Si (elemental silicon) (space group Fd-3m), ordered alloy with carbon at a site fraction x = 1/32 on the silicon sublattice, neutral Si31C cell of symmetry I-43m, in shear on (111) along [11-2], other stresses relaxed | r²SCAN (remark: on a k-mesh that may miss the band edges) | calculated band gap at 38.5% shear strain (highest occupied to lowest unoccupied level, zero if the dopant adds carriers) 0.00 eV | calculated band gap at 42% shear strain (highest occupied to lowest unoccupied level, zero if the dopant adds carriers) 0.00 eV